Computed values

HISS+SOC run on monoclinic Pb4MgSe5 (100) surface [C2/m], d_slab = 12.2 Å finished: ionization energy = 4.90 eV
TASK run on Ga2AlP2Sb [Cm], (010) surface, 8.0 Å film finished: ionization energy = 5.43 eV
r2SCAN+D3(BJ) run on HgZn2S2Se [R3m], (11-20) surface, 9.8 Å film finished: ionization energy = 5.69 eV
HSE06 hybrid DFT run on BaGaGeH [P3m1], (11-20) surface, 8.6 Å film finished: ionization energy = 3.85 eV